{"formula": "Si2N2H3Cl13", "sg": "P1, No. 1", "xc": "r2SCAN+D4", "computed band gap [eV]": 2.67}
{"formula": "CaUF6", "sg": "P2_1/m, No. 11", "xc": "r2SCAN+U", "computed band gap [eV]": 1.93}